Crystal & Case & Theory & Remark & Initial-state Ga 1s binding-energy shift (relative to its element's mean in the defect-free film) [eV] & Initial-state Ga 1s binding-energy shift (relative to the same atom without the defect) [eV] \\
\hline
amorphous InGaZnO4 (cooled at 3 K/ps) & Ga atom (bonded to 5 O; 3.80 Å from the defect) at an O vacancy holding two H (charge 0; as two H on metals; the missing O was bonded to 1 In, 1 Ga and 2 Zn; nearest metals Ga at 1.9 Å, Zn at 2.2 Å, In at 2.4 Å, Zn at 2.5 Å and Ga at 3.5 Å) & r2SCAN meta-GGA & not checked against measurements; a learned potential made the glass; with the core hole its sign may differ & -0.39 & -0.01 \\